Calculated properties

* hydroxylated α-cristobalite SiO₂(101) (single silanols, 4.9 OH/nm²), reaction O-W(NtBu)2(NMe2)* + H → O-W(NtBu)2(NMeCH2)* + H2 (hydrogen abstraction by a radical; following O-H* + W(NtBu)2(NMe2)2 → O-W(NtBu)2(NMe2)* + HNMe2; the grafted W is bonded to one O of the surface), slab area 1.63 nm² per cell: rev-vdW-DF2//r2SCAN+rVV10 (remark: not checked against measurements) reaction energy from separated reactants to separated products -0.76 eV, ΔE_rxn from separated reactants to products still adsorbed on the surface -0.81 eV, ΔE_des (gaseous product) 0.05 eV
* protonolysis reaction AlCl₃(g) + HBr(g) → AlBrCl₂(g) + HCl(g): transition-state theory with Eckart tunneling on CCSD(T)//ωB97X-D3(BJ) (remark: the same calculation in ωB97M-V missed its lab check on rates; overstated, as the saddle lies below the reactants; its basis overbinds saddles with such heavy atoms, so the barrier is probably too low) log10 k at 100 °C (high-pressure limit, k in cm³ molecule⁻¹ s⁻¹) -12.6, log10 k at 200 °C (high-pressure limit, k in cm³ molecule⁻¹ s⁻¹) -12.7, log10 k at 300 °C (high-pressure limit, k in cm³ molecule⁻¹ s⁻¹) -12.7, log10 k at 400 °C (high-pressure limit, k in cm³ molecule⁻¹ s⁻¹) -12.7
* freestanding (100)-oriented HfO₂ thin film 6 cation layers thick, cut from the ferroelectric orthorhombic Pca2_1 phase, polar axis c, 1×2 cell, bare, doped with 1 N for O and 1 F for O per 51 Å² cell, dopants in the outermost cation layer: r2SCAN+rVV10 (remark: this method missed its lab check; the doped film is only metastable with the dopants in the middle) dopant segregation energy with respect to the film centre (negative if favourable) -0.930 eV per N
* gas-phase dissociative ionization e⁻ + Zr(NMe2)3(O2CH) → Zr(NMe2)2(O2CH)⁺ + NMe2 + 2 e⁻: B2GP-PLYP-D3(BJ)//ωB97X-D3(BJ) (remark: not checked against measurements) thermochemical onset at 0 K 9.03 eV
* the reaction Rh(acac)(CO)2* → Rh(CH3C(O)CHC(CH2)O)(CO)2* + H* on Rh(111) precovered with 5.1 C2H5 per nm², 1.57 nm² cell, acac: acetylacetonate: harmonic transition-state theory on rev-vdW-DF2 (remark: this method missed its lab check on clean surfaces' barriers; the barrier may be too high, as the path starts above the reactants' lowest state; may be too fast, as any rise to the separated fragments isn't counted) log10 of the rate constant of the forward reaction in s⁻¹ at 200 °C -10.0, log10 of the rate constant of the forward reaction in s⁻¹ at 300 °C -6.1, log10 of the rate constant of the forward reaction in s⁻¹ at 400 °C -3.4, log10 of the unblocked reaction probability per gas-surface encounter at 300 °C (no blocking by the layer) -11.7
* one Nb atom on free-standing monolayer 1H-MoTe2 with one Te vacancy in the upper face, where it lands from above: r2SCAN+rVV10 (remark: this method missed its lab check) z (mid-plane of the sheet = 0) 1.85 angstrom
* β-Ga₂O₃ (C2/m), vanadium on the gallium site, charge 0, spin 1, on the Ga site with 6 O at a mean 2.00 Å, about Cs symmetry, nucleus: Ga with 4 O at 1.83 to 1.86 Å, 3.34 Å from the atom with the most spin, mean of 2 alike: r2SCAN on HSE06 geometries nuclear quadrupole coupling constant (NQCC) of gallium-69 15.6 MHz, atomic spin population (Voronoi partitioning) 0.004 electrons
* the reaction Ni(CH2CHCH2)(Cp)* → Ni(CH2CHCH2)* + (Cp)* on Al-terminated Ni2Al3(10-11): r2SCAN+rVV10//rev-vdW-DF2 (remark: this method puts whole depositions too far uphill) energy change of the surface reaction, each species adsorbed on its own -2.86 eV
* amorphous In-Ga oxide (In:Ga = 1:1), O atom (bonded to 3 In; 3.33 Å from the defect) at an O vacancy holding two H (charge +2; as one H on metal and a hydroxyl; the missing O was bonded to 2 In and 1 Ga; nearest metals Ga at 1.8 Å, In at 2.3 Å, In at 2.9 Å, In at 3.7 Å and Ga at 3.7 Å): r2SCAN (remark: such values missed their lab check; a learned potential made the glass) ¹⁷O quadrupolar coupling constant C_Q 5.76 MHz, asymmetry parameter of the nuclear quadrupole interaction 0.44
* hexagonal niobium nitride (NbN) (P6̄m2), hafnium on the niobium site (Hf_{Nb}): r2SCAN (remark: not checked against measurements) defect formation energy of dissolved Hf, chemical potentials fixed by bulk Hf and bulk Nb -0.35 eV
* hafnon (HfSiO₄), interstitial nitrogen atom (Nᵢ), at the energy minimum of the migration path: HSE06 (remark: not checked against measurements) Ω_rel for q = +3 with EF at the valence-band maximum 8.9 Å3, relaxation volume in charge state +3 with the Fermi level at the conduction band minimum 20.7 Å3
* amorphous In-Ga-Zn-O (In:Ga:Zn = 3:2:1), In atom (bonded to 6 O; 3.71 Å from the defect) at interstitial H (charge -1; as H on metal; nearest metals In at 1.8 Å, In at 1.9 Å, Ga at 2.9 Å, Ga at 3.0 Å and Ga at 3.1 Å): r2SCAN (remark: not checked against measurements; a learned potential made the glass; usually not the lowest form at this charge; includes a lasting rearrangement of the glass; without the cell's charged background, about 0.2 eV higher per unit of positive charge; with the core hole its sign may differ) initial-state chemical shift of the In 1s binding energy from its mean in the defect-free film 0.18 eV, initial-state ΔBE(In 1s) vs. the same atom without the defect 0.06 eV